{"compound": "La5YAu6", "space_group": "Immm", "method": "DFT (r2SCAN)", "nearest-neighbour Y–Au distance [Å]": 3.07, "nearest-neighbour La–Au distance [Å]": 3.18}
{"compound": "Zr₃Fe₈In", "space_group": "R3m, No. 160", "method": "DFT (r2SCAN)", "shortest Fe–Fe distance [Å]": 2.49, "nearest-neighbour Zr–Fe distance [Å]": 2.90, "nearest-neighbour Fe–In distance [Å]": 2.92}
{"compound": "TlPdPaSe₃", "space_group": "Cmcm, No. 63", "method": "r²SCAN+rVV10", "nearest-neighbour Pd–Se distance [Å]": 2.54, "nearest-neighbour Pa–Se distance [Å]": 2.79, "nearest-neighbour Tl–Se distance [Å]": 3.37}
{"compound": "SrBiInCl₆", "space_group": "P-31c, No. 163", "method": "r²SCAN+rVV10", "nearest-neighbour Bi–Cl distance [Å]": 2.72, "nearest-neighbour Sr–Cl distance [Å]": 2.89, "nearest-neighbour In–Cl distance [Å]": 3.13}
{"compound": "C₁₃H₉N₅O₅Zn", "space_group": "C2/c, No. 15", "method": "r²SCAN+rVV10", "nearest-neighbour C–H distance [Å]": 1.07, "nearest-neighbour O–N distance [Å]": 1.24, "nearest-neighbour C–O distance [Å]": 1.26, "nearest-neighbour C–N distance [Å]": 1.32, "shortest C–C distance [Å]": 1.36, "nearest-neighbour Zn–N distance [Å]": 2.05}
{"compound": "Ti₄WIr", "space_group": "P-3m1, No. 164", "method": "DFT (r2SCAN)", "nearest-neighbour Ti–Ir distance [Å]": 2.66, "nearest-neighbour Ti–W distance [Å]": 2.66}
{"compound": "Ca5In2P6", "space_group": "Pbam", "method": "DFT (r2SCAN)", "shortest P–P distance [Å]": 2.26, "nearest-neighbour In–P distance [Å]": 2.53, "nearest-neighbour Ca–P distance [Å]": 2.89}
{"compound": "Zr₃NiIr₂Al₃", "space_group": "P-62m, No. 189", "method": "DFT (r2SCAN)", "nearest-neighbour Ni–Al distance [Å]": 2.46, "nearest-neighbour Ir–Al distance [Å]": 2.73, "nearest-neighbour Zr–Ir distance [Å]": 2.77}